DFT results

amorphous SiO2 with 4.1 OH per nm², carrying the product of O-H* + Mo(C6H6)2 → O-Mo(C6H6)(C6H6·H)*, reaction Mo(C6H6)(C6H6·H)* + H2 → MoH(C6H6)* + C6H6·H2, cell footprint 1.45 nm², gas pressure set to 10 Pa / transition-state theory on optB88-vdW//r2SCAN+rVV10 (remark: not checked against measurements; a lower path may exist; one patch of a glass that a learned potential made; the precursor's own reaction is doubtful; the saddle covers only part of the step; the slab has a lower form) / log10(r_net / s⁻¹) per site at 150 °C, competing reactions neglected: -13.0 / log10(r_net / s⁻¹) per site at 250 °C, competing reactions neglected: -9.0 / log10(r_net / s⁻¹) per site at 350 °C, competing reactions neglected: -6.3 / log10(r_net / s⁻¹) per site at 450 °C, competing reactions neglected: -4.5
underdense amorphous InGaZnO4 of density 5.24 g/cm³, Zn atom (bonded to 4 O; 2.81 Å from the defect) at interstitial H (charge -1; as H on metal; nearest metals Ga at 1.6 Å, Zn at 2.4 Å, Zn at 2.4 Å, Zn at 2.8 Å and In at 3.0 Å) / LAK on r2SCAN geometries (remark: such values missed their lab check; a learned potential made the glass; usually not the lowest form at this charge) / electric quadrupole interaction constant C_Q(⁶⁷Zn): 23.6 MHz